First-principles data

low-density amorphous InGaZnO₄ (4.75 g/cm³), In atom (bonded to 5 O; 2.83 Å from the defect) at interstitial H (charge +1; as a hydroxyl; nearest metals Ga at 2.5 Å, In at 2.8 Å, In at 2.9 Å, In at 3.0 Å and In at 3.0 Å) by r2SCAN meta-GGA (remark: not checked against measurements; a learned potential made the glass; includes a lasting rearrangement of the glass; without the cell's charged background, about 0.2 eV higher per unit of positive charge; with the core hole its sign may differ) → initial-state In 1s binding energy relative to the average for indium in the defect-free film 0.17 eV, initial-state ΔBE(In 1s) vs. the same atom without the defect 0.24 eV